Computed values

r2SCAN run on Co2Pt in Cmcm finished: bulk modulus B0 = 221 GPa
HSE06 with spin-orbit coupling where it matters, over all directions run on YIn₁₁N₁₂ in P3m1 finished: electron band mass = 0.11 mₑ